transition-state theory on optB88-vdW//r2SCAN+rVV10 (no better than guessing on published processes) gives the initial uptake of Mo(CO)6 after the inhibitor acetic acid (100 Pa; a full layer wherever it stays) on clean W(110) vs. a-Si3N4, σ(NH2) = 4.3 nm⁻², σ(NH) = 4.3 nm⁻² (precursor supplied at 10 Pa) (remark: r2SCAN+rVV10 missed its lab check on sticking probabilities; first steps on ideal surfaces, not a film's selectivity; one patch of a glass that a learned potential made; the slab has a lower form; this approach missed its lab check on selectivity; uptake on W(110) may be too low) a log10 of the uptake rate ratio of W(110) to Si3N4 at 150 °C of -4.8, a log10 of the uptake rate ratio of W(110) to Si3N4 at 250 °C of -4.3 and a log10 of the uptake rate ratio of W(110) to Si3N4 at 350 °C of -3.9.